Computed values

Task: estimate the r²SCAN+rVV10 result for a Dy3CdO2B2H8Br4F(0001) slab (P3) (against: GaAs) (remark: about 0.3 eV less on a face of like energy; 4f levels left out).
Answer: semilocal ionisation energy 7.84 eV and semilocal electron affinity 3.89 eV

Q: What does r²SCAN+rVV10 give for a MoSnO4F2(0 0 1) slab (P-1)?
A: The semilocal ionisation energy is 9.36 eV and the semilocal electron affinity is 7.00 eV.

Q: What does r²SCAN+rVV10 give for a HgLi2Br4(1 0 0) slab (Fd-3m)?
A: The semilocal ionisation energy is 7.48 eV and the semilocal electron affinity is 5.32 eV.

Q: What does r²SCAN+rVV10 give for a Ra2PO2N2H(0 1 0) slab (Pnma)?
A: The semilocal ionisation energy is 3.99 eV and the semilocal electron affinity is 0.40 eV.

Task: estimate the r²SCAN+rVV10 result for the (203) surface of KBa3(CN2)(N3)F4 (Cmme).
Answer: semilocal ionisation energy 3.88 eV and semilocal electron affinity 0.50 eV

Task: estimate the r²SCAN+D3 result for a GaNaCs2As2(0 1 0) slab (Ibam).
Answer: semilocal ionisation energy 1.64 eV and semilocal electron affinity 0.04 eV

Task: estimate the r²SCAN+rVV10 result for a ReZnO3F3(0 1 0) slab (Pmn2_1).
Answer: semilocal ionisation energy 9.01 eV and semilocal electron affinity 5.31 eV

Q: What does r²SCAN+rVV10 give for a cubic aluminum phosphide(1 1 0) slab (atoms: as cut)?
A: The semilocal ionisation energy is 5.34 eV and the semilocal electron affinity is 3.47 eV.

Task: estimate the r²SCAN+rVV10 result for the (110) surface of Cs3InI4 (Im-3m) (against: Si) (remark: about 0.9 eV more on a face of like energy; the crystal distorts in a learned potential).
Answer: semilocal ionisation energy 4.89 eV and semilocal electron affinity 2.04 eV

Task: estimate the r2SCAN meta-GGA result for an Y2CaO4(0 0 1) slab (Pnma).
Answer: semilocal ionisation energy 6.08 eV and semilocal electron affinity 1.82 eV

Task: estimate the r²SCAN+rVV10 result for the (010) surface of CsZn2AlTe4 (C2221).
Answer: semilocal ionisation energy 1.71 eV and semilocal electron affinity -0.01 eV

Q: What does r²SCAN+rVV10 give for a TaBaCsO4(0 0 1) slab (P4/nmm)?
A: The semilocal ionisation energy is 3.34 eV and the semilocal electron affinity is 0.77 eV.

Task: estimate the r²SCAN+rVV10 result for a BaK2O2(0001) slab (P-3m1).
Answer: semilocal ionisation energy 1.46 eV and semilocal electron affinity -1.30 eV

Q: What does r²SCAN+rVV10 give for a magnesium metagermanate(11-20) slab (R3c) (against: InP)?
A: The semilocal ionisation energy is 8.18 eV and the semilocal electron affinity is 4.58 eV.

Q: What does r²SCAN+rVV10 give for the (0001) surface of Ag2Hg4Ni3F30 (R-3)?
A: The semilocal ionisation energy is 10.83 eV and the semilocal electron affinity is 9.27 eV.

Q: What does r²SCAN+rVV10 give for a rubidium tin bromide(0 1 0) slab (Pnma) (against: TiO2)?
A: The semilocal ionisation energy is 4.40 eV and the semilocal electron affinity is 3.17 eV.